Calculated properties

Ta on Ir(100) in pseudomorphic registry (3 atomic layers thick) was studied in r²SCAN+rVV10, where its work function equals 5.03 eV, its shortest distance from the first layer to substrate Ir equals 2.82 Å, its Bader charge per atom of the first layer equals 0.58 e, its magnitude of the top layer's Hirshfeld spin moment per atom equals 0.00 μB and its top layer's d-band centre relative to the Fermi level equals 1.12 eV.